DFT results

compound & system & method & remark & Al-H bond distance [Å] & length of the shortest aluminum–aluminum bond [Å] & max. Al-Al bond distance [Å] \\
\hline
clean Al(111) surface & surface Al atom (bonded to H and 9 Al; level with the adsorbate-free surface's top heavy atom; one of 2 alike) beside the adsorbed product of the step H2 → H* + H* (H2 dissociates at a bond to H), coverage 0.91 per nm² & r2SCAN+rVV10 & the product may have lower forms & 1.81 & 2.76 & 2.99 \\